Simulation summary

* orthorhombic Sr2MgSb2 (Cmc21): DFT-r2SCAN lowest optical-branch frequency at the BZ center (negative for an imaginary mode) 60.37 cm⁻¹, κl,avg (300 K) 2.016 W m-1 K-1, average κL at room temperature (isotopically pure) 2.029 W m-1 K-1
* rhombohedral InAl3As2Sb2 (R3m), biaxially strained by +3% in the (0001) plane, cell otherwise fixed: DFT (LDA) calculated minimum vertical band gap 0.319 eV
* orthorhombic Cs2PbBrCl2I (Imm2): r²SCAN+rVV10 (remark: doubtful: it includes the strain energy of another functional's geometry) formation enthalpy -1.81 eV atom⁻¹
* triclinic Sn3As2SeS5 (P1): DFT-PBEsol atomic volume 25.0 Å^3/atom
* tetragonal TiAlN2 (P4/mmm): DFT (LDA) atomic volume 8.7 Å^3/atom
* Hf3TaV2 (P4mm): DFT-HSE06 calculated band gap 0.00 eV
* cubic TiPtCuAl (F-43m), same cell size and shape as TiNiCuAl: DFT (LDA) calculated band gap 0.00 eV
* rhombohedral Cd4HgTe5 (R3m), +4.5% [11-20]/[0001] shear strain: DFT-r2SCAN average distance from each atom to its closest neighbor 2.834 Å, minimum first-shell coordination distance d_min of Hg 2.838 Å, first-shell Hg bond distance (max.) 2.852 Å